SnCdCu2Te2S2 (Fmm2, no. 42) by DFT (LDA) (remark: doubtful: it includes the strain energy of another functional's geometry) → energy relative to the composition-weighted average of Cu2CdSnTe4 and Cu2CdSnS4 in their I-42m forms 43.51 meV per atom